Compound & Case & Method & Remark & Absolute vacuum-level difference between the two surfaces [eV] \\
\hline
unsupported (112) nanosheet comprising 8 cationic layers of t-ZrO$_2$ (P42/nmc) & indexed with a = 3.6 Å, b = 3.6 Å, c = 5.2 Å, coverage of 1 HCl per 37 Å² on each surface & r²SCAN on r²SCAN+rVV10 geometries & not checked against measurements; it may have no barrier to the lower form; sensitive to the arrangement of H; only metastable & 0.24 \\
unsupported (100) nanosheet comprising 6 cationic layers of m-HfO$_2$ (P21/c) & 2 HCl adsorbed on each surface per 27 Å² cell & PBEsol on r²SCAN+rVV10 geometries & not checked against measurements; sensitive to the arrangement of H & 0.00 \\